(1 1 1) fcc nickel surface, 12.2 Å slab by DFT-PBE → E_surf 1.91 J/m2; vs measured: Ni (Fm-3m): mean surface energy 1.82 J/m²
(0 1 0) monoclinic gallium(III) selenide surface, 17.5 Å slab by PET-OMAD-S (machine-learned potential) → E_surf 0.36 J/m2